When scheelite-type barium molybdate ((001) plane strained biaxially by +1.5%, remaining dimensions unchanged) is calculated with PBEsol, the total energy per atom referenced to zero strain is 3.342 meV atom⁻¹ and the average in-plane stress (tensile positive) is 2.091 GPa.
We ran r2SCAN on orthorhombic yttrium orthoaluminate (Imma, #74) (uniaxial strain ε = -3% along [100]) and found that its total energy per atom referenced to zero strain is 10.86 meV atom⁻¹ and its uniaxial normal stress (compression negative) is -11.67 GPa.
When rhombohedral Li₃NbS₃Te (R3m, #160) (ε_biax = +2% in the (0001) plane) is calculated with r2SCAN, the total energy per atom referenced to zero strain is 1.198 meV atom⁻¹ and the average in-plane stress (tensile positive) is 0.323 GPa.
When cubic ordered Mg₀.₂₅Cd₀.₇₅O (P-43m, #215) (uniaxial strain ε = +1.5% along [110]) is calculated with PBEsol, the total energy per atom referenced to zero strain is 0.619 meV atom⁻¹ and the uniaxial normal stress (compression negative) is 0.876 GPa.
We ran SevenNet-0+D3(BJ) (machine-learned potential) on monoclinic ScSb₂Se₂S₂Br (C2/m, #12) (uniaxial strain ε = -2% along [010]) and found that its total energy per atom referenced to zero strain is 1.749 meV atom⁻¹ and its uniaxial normal stress (compression negative) is -1.184 GPa.
When clausthalite (lead selenide) (sheared by +4.5% between the [110] and [001] axes) is calculated with MACE-MPA-0 (machine-learned potential), the total energy per atom referenced to zero strain is 2.735 meV atom⁻¹ and the shear component of the stress tensor is 0.644 GPa.
We ran r2SCAN+SOC on AgHg2GaS4 (I-42m) (-1% biaxial strain in the (001) plane) and found that its total energy per atom referenced to zero strain is 0.750 meV atom⁻¹ and its average in-plane stress (tensile positive) is -0.512 GPa.
We ran HSE06 on gray tin (tin) ((110) plane strained biaxially by +1%, remaining dimensions unchanged) and found that its total energy per atom referenced to zero strain is 2.302 meV atom⁻¹ and its average in-plane stress (tensile positive) is 1.025 GPa.
We ran r2SCAN on rhombohedral ordered BeS₀.₂Te₀.₈ (R3m, #160) (ε_biax = +1% in the (10-10) plane) and found that its total energy per atom referenced to zero strain is 1.834 meV atom⁻¹ and its average in-plane stress (tensile positive) is 1.378 GPa.
We ran Stillinger-Weber (force field) on zinc-blende cadmium sulfide (+1% strain along the [001] axis, no transverse cell relaxation) and found that its total energy per atom referenced to zero strain is 0.831 meV atom⁻¹ and its uniaxial normal stress (compression negative) is 1.065 GPa.
We ran WC on orthorhombic Si₇C (Pmm2, #25) (uniaxial strain ε = -0.8% along [100]) and found that its total energy per atom referenced to zero strain is 0.579 meV atom⁻¹ and its uniaxial normal stress (compression negative) is -1.317 GPa.
When tetragonal InSn (P4/mmm, #123) (uniaxial strain ε = +2% along [100]) is calculated with optPBE-vdW (remark: doubtful: the k-mesh, or the interpolation on it, may be too coarse), the total energy per atom referenced to zero strain is 1.998 meV atom⁻¹ and the uniaxial normal stress (compression negative) is 0.920 GPa.